GeWO4 (space group Cmmm), double counting: following, kelvin: 600 / r2SCAN+DMFT at 600 K, paramagnetic / DMFT bandgap Eg in the PM phase: 0.0 eV